Simulation summary

LiCu2PSe4 (space group I-4) was studied in HSE06+D3, where its calculated min. direct gap equals 1.92 eV, its calculated band gap with SOC equals 1.71 eV, its crystallographic density Dx equals 4.99 g/cc and its formation energy with respect to competing phases equals 35 meV/atom. Within HSE06, Ba2ZnB2O6 (space group C2/m) is found to have a calculated min. direct gap of 5.70 eV and a calculated band gap with SOC of 5.70 eV. Within PBE0, scheelite-type hafnium orthosilicate is found to have a calculated min. direct gap of 7.65 eV, a calculated band gap with SOC of 7.48 eV, a crystallographic density Dx of 7.73 g/cc and a formation energy with respect to competing phases of 77 meV/atom. Experiment gives HfSiO4 (I41/a) a density of 7.76 g/cm³ (scheelite type). Experiment gives HfSiO4 (amorphous) a band gap of 6.0 eV. Within r2SCAN+rVV10, Sc3YC3 (space group P2221) is found to have a calculated min. direct gap of 0.55 eV. W6CaO12 (space group R-3) was studied in HSE06, where its calculated min. direct gap equals 2.22 eV. Within HSE06, ZrLu4CaN6 (space group C2/m) is found to have a calculated min. direct gap of 1.69 eV and a calculated band gap with SOC of 0.95 eV. Within HSE06, CuCsS (space group Cmcm) is found to have a calculated min. direct gap of 2.94 eV and a calculated band gap with SOC of 2.70 eV. Mg11Al2O2(NH)2(CN2)9Cl2 (space group P-3m1) was studied in HSE06, where its calculated min. direct gap equals 0.88 eV. Sr(NO3)2 (space group P21/c) was studied in HSE06, where its calculated min. direct gap equals 5.63 eV. Within HSE06, TaO(AsO4) (space group P4/n) is found to have a calculated min. direct gap of 5.93 eV, a crystallographic density Dx of 6.31 g/cc and a formation energy with respect to competing phases of 41 meV/atom. Within HSE06, CdCa3SrO5 (space group R3m) is found to have a calculated min. direct gap of 4.16 eV. Ruddlesden-Popper Fe2Sr3O6 was studied in r2SCAN+U, where its calculated min. direct gap equals 2.47 eV.